formula & symmetry & functional & result \\
\hline
InAuPt$_4$P & P4/mmm, No. 123 & r2SCAN & magnetization M 0.0 μ_B/atom \\
cubic perovskite PaRbO$_3$ & - & r2SCAN+rVV10 & mean atomic volume 17 Å³/atom \\
CaLaAgSi2 & Cmcm & r2SCAN & mean atomic volume 24 Å³/atom \\
Ni$_4$Ce$_3$Si$_4$ & Immm, No. 71 & r2SCAN & E$_f$ -0.8 eV/atom \\
PtV$_8$ (101) & I4/mmm, No. 139 & PBE & work function φ 3.7 eV \\
TiCrO$_5$ & P$\bar{1}$, No. 2 & r2SCAN+rVV10 & mean atomic volume 12 Å³/atom \\
ZnTe, doped with 10^19.1 cm⁻³ P and 10^20.7 cm⁻³ S, grown at 1000 °C with anion share 0.5 & - & HSE (33% exact exchange) defect energies in mass action & log10 p (cm^-3) 19.10; log10 of the compensating charge concentration in cm⁻³ 15.55; dopant chemical potential relative to saturation -0.101 eV \\
ZnIr$_3$B$_2$ (001) & I$\bar{4}$m2, No. 119 & learned potential, on a structure that it relaxed and DFT didn't & ΔE_C* (MLFF energy and relaxation, not DFT-relaxed) 3.96 eV; MLIP adsorption energy of CH$_3$ at the MLIP-relaxed geometry, without DFT relaxation 0.82 eV; MLIP adsorption energy of C relative to that of CH$_3$ (MLIP-relaxed structure, no DFT relaxation) 3.13 eV \\